DFT results

| crystal | system | method | remark | result |
|---|---|---|---|---|
| Nb on Hf's site near the interface of amorphous HfO2 on amorphous SiO2 | 0.2 Å into the amorphous HfO2 from interface 2, at a site bonded to 7 O | hybrid DFT (HSE06) | one site in one model | M_tot (spin) for charge state -2 1 μ_B; shortest bond length of the Nb atom, to O, charge state -2 2.012 Å; q_IAO(Nb), charge state -2 1.09 e; maximum on-site spin moment from Hirshfeld partitioning, on Nb, charge state -2 0.86 μ_B |
| O vacancy with added H near the interface of orthorhombic Hf0.5Zr0.5O2(100) on amorphous Al2O3 | distance from interface 1 into the amorphous Al2O3: 0.0 Å | hybrid DFT (HSE06) | one site in one model | M_tot (spin) for charge state 0 1 μ_B; shortest bond length of the H atom, to Zr, charge state 0 2.076 Å; q_IAO(H), charge state 0 -0.27 e; maximum on-site spin moment from Hirshfeld partitioning, on Zr, charge state 0 0.55 μ_B |
| C interstitial near the SiO2/4H-SiC(1-100) interface | 1.0 Å into the amorphous SiO2 from interface 2, bonded to 1 C + 1 O at charge +2, bonded to 1 C + 1 O + 1 Si at charge -2 | hybrid DFT (HSE06) | one site in one model | M_tot (spin) for charge state -2 0.00 μ_B; shortest bond length of the C atom, to O, charge state -2 1.393 Å; q_IAO(C), charge state -2 -0.41 e |
| lone Cl2 molecule on free-standing monolayer 1H-MoS2 with one Mo and its full shell of six S neighbours removed | split apart and chemisorbed | HSE06-D3(BJ) on r²SCAN+rVV10 geometries | one such state, which may not be the lowest | net magnetic moment 2 μ_B; m_opp,max within the PAW sphere 0.32 μ_B; maximum atomic magnetic moment, absolute value integrated over the PAW sphere 0.77 μ_B; theoretical E_gap(Γ) for a sheet supercell of 74 atoms 0.82 eV |
| As dangling bond (backed by one Al, one Ga and one In) with added NH2 near the interface of Al2O3 on As-terminated In0.5Ga0.5As(001) | interface 1 (Al2O3 on the upper As-terminated In0.5Ga0.5As(001) face), 1.1 Å into the In0.5Ga0.5As | hybrid DFT (HSE06) | one site in one model; the passivant also bonds to other atoms | M_tot (spin) for charge state 0 0.00 μ_B |
| O vacancy with added N near the interface of SiO2 on Si0.75Ge0.25(001) strained to Si | d_int = 0.3 Å (in Si0.75Ge0.25, from interface #1) | hybrid DFT (HSE06) | one site in one model; the defect moves or rebonds away from this site | M_tot (spin) for charge state +1 0.00 μ_B; shortest bond length of the N atom, to Si, charge state +1 1.709 Å; q_IAO(N), charge state +1 -1.01 e |
| interstitial hydrogen near the interface of an Al2O3 layer on As-terminated GaAs(001) | 2.4 Å into the GaAs from interface 2, the lower As-terminated (001) face of GaAs against Al2O3, bonded to 1 As at charge +1, bonded to 1 Ga at charge -1 | hybrid DFT (HSE06) | one site in one model | M_tot (spin) for charge state 0 1 μ_B; shortest bond length of the H atom, to As, charge state 0 1.563 Å; q_IAO(H), charge state 0 -0.03 e; maximum on-site spin moment from Hirshfeld partitioning, on Ga, charge state 0 0.33 μ_B |
| Ru atom dissolved interstitially in amorphous La2O3 | in the +4 charge state, mean over the most stable site of each cell | DFT (r2SCAN) | a learned potential made the glass | total spin magnetic moment 2.7 μ_B |
| O vacancy with added NH near the interface of amorphous Al2O3 on amorphous InGaZnO4 | distance from interface 1 into the amorphous InGaZnO4: 0.2 Å | hybrid DFT (HSE06) | one site in one model; the passivant doesn't stay bonded at the defect | M_tot (spin) for charge state +5 1 μ_B; maximum on-site spin moment from Hirshfeld partitioning, on N, charge state +5 0.50 μ_B |
| an O vacancy with added S near the interface of amorphous HfO2 on amorphous Al2O3 | 0.1 Å into the amorphous Al2O3 from interface 1 | hybrid DFT (HSE06) | one site in one model | M_tot (spin) for charge state +1 1 μ_B; shortest bond length of the S atom, to Hf, charge state +1 2.467 Å; q_IAO(S), charge state +1 -0.17 e; maximum on-site spin moment from Hirshfeld partitioning, on S, charge state +1 0.71 μ_B |
| an N vacancy with added 2 H near the interface of Al2O3 on GaN(0001) | 4.1 Å into the GaN from interface 1, the Ga face, (0001), of GaN against Al2O3 | hybrid DFT (HSE06) | one site in one model | M_tot (spin) for charge state +2 1 μ_B; maximum on-site spin moment from Hirshfeld partitioning, on Ga, charge state +2 0.28 μ_B |
| Al replacing Hf near the interface of an amorphous HfO2 layer on amorphous InGaZn4O7 | site in the amorphous HfO2 film, 1.0 Å off interface 1, CN = 5 (O) | hybrid DFT (HSE06) | one site in one model | M_tot (spin) for charge state +1 0.00 μ_B; shortest bond length of the Al atom, to O, charge state +1 1.792 Å; q_IAO(Al), charge state +1 1.17 e |
| gallium vacancy in the vicinity of the interface between a pseudomorphic Al0.5Ga0.5N layer and GaN(0001) | d = 1.0 Å into Al0.5Ga0.5N from interface 2, (000-1) N-face of GaN abutting Al0.5Ga0.5N, NN: 4 N | hybrid DFT (HSE06) | one site in one model | M_tot (spin) for charge state -1 2 μ_B; nearest N–N spacing across the vacancy for q = -1 3.44 Å; maximum on-site spin moment from Hirshfeld partitioning, on N, charge state -1 0.73 μ_B |
| •N≡Si2Ga dangling bond with an added F, near the interface of Si3N4 on polar-face GaN | a-Si3N4/GaN(0001) Ga-face, interface 1, 1.3 Å into the a-Si3N4 | hybrid DFT (HSE06) | one site in one model; the passivant also bonds to other atoms | M_tot (spin) for charge state 0 0.00 μ_B; shortest bond length of the F atom, to N, charge state 0 1.426 Å; q_IAO(F), charge state 0 -0.15 e |
| interstitial hydrogen near the interface between SiO2 and Ge(001) | depth of 1.0 Å in amorphous SiO2 from interface 2, 1 O neighbor(s) in charge state +1, 1 O neighbor(s) in charge state -1 | hybrid DFT (HSE06) | one site in one model; the H stays a proton, with its electrons on the stack's own atoms | M_tot (spin) for charge state -1 0.00 μ_B; shortest bond length of the H atom, to O, charge state -1 0.960 Å; q_IAO(H), charge state -1 0.41 e |
| P on Si's site with added H near the interface of Si3N4 on Si(001) | 9.3 Å into the Si from interface 1 | hybrid DFT (HSE06) | one site in one model; the passivant doesn't stay bonded at the defect | M_tot (spin) for charge state +2 0.00 μ_B |